Calculated properties

| Crystal | Space group | Case | Theory | Specific surface energy [J m-2] |
|---|---|---|---|---|
| CuPtMg4 | I422 | (100) facet, 12.8 Å film | r2SCAN | 1.22 |